| Formula | Space group | System | Functional | Result |
|---|---|---|---|---|
| rhombohedral KNbO3 | R3m, #160 | +1% biaxial strain in the (0001) plane | r²SCAN | strain energy per atom 2.277 meV per atom; average in-plane stress (tensile positive) 2.748 GPa |
| Cu2AlBSe4 | I-4, #82 | -1.5% uniaxial strain along [001] | PET-MAD-S 1.6 (machine-learned potential) | strain energy per atom 0.841 meV per atom; uniaxial stress (+ tensile, − compressive) -0.920 GPa |
| YSc2In2N5 | Cm | +4.5% biaxial strain in the (001) plane, other dimensions held | MACE-MPA-0 (machine-learned potential) | strain energy per atom 56.59 meV per atom; average in-plane stress (tensile positive) 13.86 GPa |
| chalcopyrite CuGaSe2 | I-42d, #122 | +2.25% biaxial strain in the (110) plane | r2SCAN+D3(BJ) | strain energy per atom 9.045 meV per atom; average in-plane stress (tensile positive) 2.945 GPa |
| BaCdOPo | P63mc | +1.5% biaxial strain in the (10-10) plane | PET-MAD-S 1.6 (machine-learned potential) | strain energy per atom 2.664 meV per atom; average in-plane stress (tensile positive) 0.961 GPa |
| Li3Ti3Ir3SnSi2 | Imm2 | +1.5% biaxial strain in the (100) plane | PET-OMAD-S (machine-learned potential) | strain energy per atom 5.648 meV per atom; average in-plane stress (tensile positive) 4.284 GPa |
| CsErS2 | R-3m, #166 | -1.2% biaxial strain in the (0001) plane | PET-OMat-S (machine-learned potential) | strain energy per atom 2.361 meV per atom; average in-plane stress (tensile positive) -1.110 GPa |
| SrAgSi3 | I4mm, #107 | +2.4% biaxial strain in the (110) plane, other dimensions held | PET-MAD-S 1.6 (machine-learned potential) | strain energy per atom 10.75 meV per atom; average in-plane stress (tensile positive) 3.440 GPa |
| In4N2PAs | I-4, #82 | +3% biaxial strain in the (001) plane, other dimensions held | r2SCAN+rVV10 | strain energy per atom 21.43 meV per atom; average in-plane stress (tensile positive) 5.393 GPa |
| Sr3Ag2Mg2P4 | P-3m1, #164 | -2% biaxial strain in the (10-10) plane | GGA-PBEsol | strain energy per atom 7.181 meV per atom; average in-plane stress (tensile positive) -2.619 GPa |
| GaS | R3m | +1.5% biaxial strain in the (0001) plane | rev-vdW-DF2 | strain energy per atom 3.406 meV per atom; average in-plane stress (tensile positive) 1.863 GPa |
| ferroelectric LiNbO3 | R3c, #161 | +2% biaxial strain in the (0001) plane, other dimensions held | GGA-PBEsol | strain energy per atom 6.339 meV per atom; average in-plane stress (tensile positive) 4.565 GPa |
| alpha-quartz SiO2 | - | +1% biaxial strain in the (0001) plane | r²SCAN | strain energy per atom 0.679 meV per atom; average in-plane stress (tensile positive) 0.859 GPa |
| Ba2MgCd3Ge4 | C222, #21 | -0.5% biaxial strain in the (001) plane | r²SCAN | strain energy per atom 0.298 meV per atom; average in-plane stress (tensile positive) -0.454 GPa |
| GaO | Imm2, #44 | +0.5% uniaxial strain along [010] | MACE-MPA-0 (machine-learned potential) | strain energy per atom 0.107 meV per atom; uniaxial stress (+ tensile, − compressive) 0.436 GPa |
| In2Ga4PAs5 | Pmm2, #25 | -3.6% uniaxial strain along [001] | DFT-LDA | strain energy per atom 6.732 meV per atom; uniaxial stress (+ tensile, − compressive) -2.440 GPa |
| Zr2PtS6 | P-3m1, #164 | +3% uniaxial strain along [1-100], other dimensions held | r2SCAN+D3(BJ) | strain energy per atom 9.357 meV per atom; uniaxial stress (+ tensile, − compressive) 4.605 GPa |
| La2O2Se | I4/mmm | +1% biaxial strain in the (001) plane | r²SCAN | strain energy per atom 2.157 meV per atom; average in-plane stress (tensile positive) 1.769 GPa |
| In2Ga2SSe3 | Pm | -3% biaxial strain in the (001) plane, other dimensions held | DFT-LDA | strain energy per atom 16.70 meV per atom; average in-plane stress (tensile positive) -3.787 GPa |
| rutile TiO2 | P42/mnm | +1.8% shear strain between [110] and [001] | Buckingham (force field) | strain energy per atom 1.257 meV per atom; shearing stress (τ) 2.209 GPa |
| γ-InSe | R3m, #160 | +1.5% uniaxial strain along [1-100] | PBEsol+D3 | strain energy per atom 1.066 meV per atom; uniaxial stress (+ tensile, − compressive) 0.795 GPa |
| Cu3Au-type MnNi3 | - | +0.8% biaxial strain in the (001) plane | MACE-MPA-0 (machine-learned potential) | strain energy per atom 1.269 meV per atom; average in-plane stress (tensile positive) 2.181 GPa |
| NaCaLaF6 | P3, #143 | -2% biaxial strain in the (0001) plane | r2SCAN+SOC | strain energy per atom 4.334 meV per atom; average in-plane stress (tensile positive) -2.660 GPa |
| AgAlSe2 | P3m1, #156 | +1% uniaxial strain along [1-100] | r²SCAN | strain energy per atom 0.500 meV per atom; uniaxial stress (+ tensile, − compressive) 0.781 GPa |